Calculated properties

HSEsol run on Cs2SnI2Cl2 [Pbam] finished: calculated bandgap energy = 3.12 eV [experimental value: Cs2SnI2Cl2 (I4/mmm): optical gap = 2.62 eV (powder, diffuse reflectance)]
HSEsol run on CsBi2Br7 [P-1] finished: formation energy = -1.05 eV/atom
DFT (r2SCAN) run on V11Co2Rh3 [P-4m2] finished: ρ = 7.92 g/cm3, formation energy ΔEcp relative to the most competing phases = 43 meV per atom, atomisation energy per atom = 5.09 eV/atom, DOS at EF = 0.88 per eV per atom
r²SCAN+D4 run on (SCl₃)(ICl₄) [Cm, No. 8] finished: mean atomic volume = 30.4 Å^3/atom
rev-vdW-DF2 run on IrSeI [P4₂/mmc, No. 131] finished: net magnetic moment μ = 0.00 Bohr magnetons per atom
DFT-PBE run on L21 ScPd₂In finished: net magnetic moment μ = 0.00 Bohr magnetons per atom
r²SCANh run on Ra₂AcTaO₆ [R3̄, No. 148] finished: formation energy = -3.28 eV/atom
DFT (r2SCAN) run on Heusler Ru2TiSn [Fm-3m] finished: G-modulus = 123 GPa, modulus of elasticity = 312 GPa
rev-vdW-DF2 run on LiPO₂F₂ [P4̄2₁m, No. 113] finished: exfoliation energy (E_exf) = 8.6 meV/Å^2
the learned potential PET-MAD, at its own relaxed structure and not DFT's run on Ba₅Cu₂B₂O₁₀ [P1, No. 1] finished: volume V after geometry optimisation with a machine-learned force field = 18.16 Å^3/atom, MLIP formation energy (MLIP-relaxed structures) = -2.436 eV/atom, MLIP energy above competing phases (MLIP-relaxed structures) = 122 meV per atom
hybrid DFT (HSE06) run on KAlH₄ [I4₁/amd, No. 141] finished: calculated bandgap energy = 6.27 eV
DFT (r2SCAN) run on LaPdZn₄Ga₂ [P4/mmm, No. 123] finished: G-modulus = 21 GPa, modulus of elasticity = 59 GPa
r²SCAN+rVV10 run on Zr2OSe3 [P21/m] finished: mean atomic volume = 20.2 Å^3/atom
hybrid DFT (HSE06) run on La₂CuAuSe₄ [P2₁2₁2, No. 18] finished: calculated minimum direct band gap = 1.75 eV
r²SCAN+rVV10 run on ZrSe₃ [P2₁/m, No. 11] finished: ρ = 5.66 g/cm3, formation energy ΔEcp relative to the most competing phases = -62 meV per atom, atomisation energy per atom = 4.76 eV/atom
r²SCAN+rVV10 run on RbFe₂As₂ [I4/mmm, No. 139] finished: mean atomic volume = 22.3 Å^3/atom
DFT (r2SCAN) run on Ba₂TmO₃F [I4mm, No. 107] finished: formation energy = -3.54 eV/atom
r²SCAN+rVV10 run on CsCrICl₂ [Pnma, No. 62] finished: mean atomic volume = 32.6 Å^3/atom
HSEsol run on TlCaI₃ [Cmcm, No. 63] finished: net magnetic moment μ = 0.00 Bohr magnetons per atom
hybrid DFT (HSE06) run on Be₃OF₄ [Amm2, No. 38] finished: calculated bandgap energy = 10.40 eV
r²SCAN+U run on CeMn₂O₆ [P3̄1m, No. 162] finished: calculated minimum direct band gap = 1.70 eV
DFT (r2SCAN) run on NiTeO₃ [Pnma, No. 62] finished: calculated minimum direct band gap = 2.30 eV
r²SCAN+rVV10 with independent particles and HSE06's gap, at 589 nm run on TlPaS₃ [Pm3̄m, No. 221], gap: HSE06, wavelength: 589, thickness: 500 finished: refractive index n (λ = 589 nm) = 3.69, birefringence at 589 nm = 0.000
DFT (r2SCAN) run on La₂Ni₉Zn₂Al₆ [R3̄m, No. 166] finished: formation energy = -0.51 eV/atom
DFT (r2SCAN) run on Zr₅Sb₃ [P6₃/mcm, No. 193] finished: mean atomic volume = 22.6 Å^3/atom
HSEsol run on Cs₂CaI₂Br₂ [I4/mmm, No. 139] finished: formation energy = -1.96 eV/atom
r²SCAN+U run on Li₂NiMn₃O₈ [R3̄m, No. 166] finished: mean atomic volume = 9.8 Å^3/atom
PBEsol+DMFT at 600 K with a fixed double counting, paramagnetic run on rutile VO2 [P42/mnm], double counting: fixed, kelvin: 600 finished: DMFT spectral gap in the paramagnetic state = 0.0 eV, DMFT quasiparticle mass enhancement m*/mb = 1.9, Sommerfeld coefficient γ per formula unit from DMFT = 19.8 mJ/(mol K²), largest long-time local moment (z component, paramagnetic DMFT) = 0.6 μB, maximum instantaneous local moment along a single axis (DMFT) = 1.61 μB [experimental value: VO2 (phase not stated): band gap = 0.67 eV (semiconducting state, below transition)]
DFT (r2SCAN) run on Li₁₅Gd₂Cu₃ [P4/mmm, No. 123] finished: formation energy = -0.01 eV/atom
DFT (r2SCAN) run on Fe₂RhPd [P4/mmm, No. 123] finished: net magnetic moment μ = 1.98 Bohr magnetons per atom
DFT (r2SCAN) run on SrBe₂F₆ [P2, No. 3] finished: formation energy = -3.73 eV/atom
r²SCAN+rVV10 run on BaNiC₂ [Cmcm, No. 63] finished: bulk modulus K = 100 GPa